crystal	symmetry	system	method	remark	result
S1 Se2 Y2	Immm, No. 71	biaxially strained by -1.5% in the (100) plane	WC	-	strain energy per atom 5.452 meV atom⁻¹; mean in-plane stress σ_∥ (positive = tensile) -2.057 GPa
Cd4 Mg1 Se1 Te4	Imm2, No. 44	-	DFT (PBEsol)	-	effective mass of electrons 0.08 m_e
La1 S2 Tl1	R3̄m, No. 166	-	r2SCAN meta-GGA	-	volume 29 Å^3/atom
Cs2TeF4Cl2	I4/mmm	-	DFT (PBEsol)	-	static relative permittivity 6
Pd3Au	I4/mmm	-	MS1	-	volume 15 Å^3/atom
Ba1 Sn2 Te4 Tl2	C2/m, No. 12	uniaxially strained by +1.5% along [010]	r2SCAN meta-GGA	-	a 18.52 Å; b 4.553 Å; lattice constant c 8.982 Å; crystal density 6.389 g/cc; average nearest-neighbour interatomic distance 3.089 Å; shortest Ba–X distance (X in the first shell) 3.438 Å
B1 Pd2	Pnnm, No. 58	(100) biaxial strain, ε_∥ = -3.6%, ε_⊥ = 0	HSE06 hybrid DFT	-	theoretical band-gap energy 0.0 eV
Au1 Pd1 Zn1	I4mm, No. 107	-	AM05	-	ΔE_f -0.3 eV per atom
Bi2 Se6 Sr1	P3̄1m, No. 162	-	MACE-MPA-0 (machine-learned potential)	-	volume 33 Å^3/atom
Fe3 V1	Pm3̄m, No. 221	uniaxially strained by +0.5% along [111]	PBEsol+DMFT	-	maximum dynamically screened moment of a d shell in the paramagnetic state 0.930 μ_B; largest instantaneous d-shell moment m_inst 2.025 μ_B; mass enhancement m*/m 2.299
Ge2 La1 Mn1 Pd1	I4̄m2, No. 119	P = 10 GPa	HSE06 hybrid DFT	doubtful; without LO-TO splitting	top zone-centre optical mode 270 cm-1
Au2 Br1 I1	P4̄2₁m, No. 113	uniaxially strained by -1% along [110]	HSE06+D3(BJ)	-	theoretical band-gap energy 2.6 eV